First-principles data

zinc-blende palladium hydride was studied in DFT (r2SCAN), where its net moment equals 0.00 μB per atom.

MgTiV₂N₄ (Pnnm, No. 58) was studied in DFT (r2SCAN), where its shear modulus equals 217 GPa and its Young's modulus equals 521 GPa.

La₂CCl₂ (P3̄m1, No. 164) was studied in DFT-PBE, where its energy of formation equals -1.40 eV per atom.

Within DD-r2SCANH with spin-orbit coupling, lithium zinc phosphate (LiZnPO₄) (Pna2₁, No. 33) is found to have an excess of the least direct gap over the band gap by DD-r2SCANH of 0.00 eV.